Calculated properties

At the r2SCAN+rVV10 level, the reaction SiHSiH3(g) + H* → SiH2(SiH3)* (insertion in a surface bond) at a surface Si atom at a step's edge on Si(001)-(2×1):H with non-rebonded SB steps (4.73 nm² supercell) (remark: a structure isn't fully relaxed) shows a ZPE contribution to the overall reaction energy, from the separated reactants to the product of 0.13 eV. According to r2SCAN+rVV10, the ligand transfer F* + TiCl4 → Cl* + TiFCl3, which hands Cl to a top Hf atom (originally bonded to 5 F and 3 O) on fluorinated (-111) facet of m-HfO2 carrying 18.3 F per square nanometre (1.31 nm² supercell) (remark: the ligand ends on another atom; the starting site has a lower form; the surface is metastable, as it has a lower form) has a zero-point energy correction to the reaction energy, from separated reactants to separated products of 0.00 eV.